DFT results

We ran PBE0 on ordered Ag2CdSiSe0.5S0.5Te3 [P1, triclinic] (remark: doubtful: it includes the strain energy of another functional's geometry) and found that its energy of mixing from Ag2CdSiSTe3 and Ag2CdSiSeTe3 in the P1 structure is -3.543 meV/atom.